DFT results

With DD-PBE0 on HSE06 geometries, we obtain for a Ru atom occupying an Al lattice site (Ru_Al) in sapphire (aluminium oxide) (charge +2, spin 3/2, about C3 symmetry, nucleus: Al with 6 O at 1.84 to 1.96 Å, 3.33 Å from the atom with the most spin, mean of 3 alike) a ²⁷Al nuclear quadrupole coupling constant (NQCC) of -2.37 MHz and an atomic spin population (Voronoi partitioning) of 0.004 electrons.
Calculations on attack by H₂O₂, with retention of its O–O bond, that ruptures the Zr–O bond of a ZrF₃-OZr(OH)₃ cluster representing ZrO₂ in aqueous medium (pathway with the entering group first bound to the metal, at 1 M etchant with 3 more explicit waters) with ωB97M-V/SMD//B3LYP-D4 (remark: this method missed its lab check; includes the metal's uptake of water; the metal may hold too few waters; forms with a further bridge, which can be much lower, were left out) yield a G_rel of the reactant complex (RC) at 25 °C, with the infinitely separated reactants set to zero of -86.8 kJ/mol, a Gibbs free energy change at 25 °C from the separated reactants to transition state 1 (Zr-O bond-forming step) of -66.4 kJ/mol, a Gibbs free energy of the first intermediate (bond intact, new non-water ligand on the metal) relative to the separated reactants at 25 °C of -99.0 kJ/mol, a free energy of the hydrogen-transfer transition state TS2 with respect to the isolated reactants at 25 °C of -98.1 kJ/mol and a second-intermediate free energy referenced to the free reactants (bond not yet broken, entering group other than water bonded to the metal, 25 °C) of -125.4 kJ/mol.